Computed values

At the r²SCAN on HSE06 geometries level, an As vacancy adjacent to a Mg-for-Ga substitution in zinc-blende GaAs (No. 216) (charge +1, spin 1/2, about C3v symmetry, nucleus: As with 4 Ga at 2.45 to 2.46 Å, 6.03 Å from the atom with the most spin, mean of 6 alike) (remark: this charge is never the stable one; not fully relaxed) shows a quadrupole coupling constant e²qQ/h of ⁷⁵As of 10.7 MHz and a N↑ − N↓ in the atom's Voronoi cell of 0.004 electrons.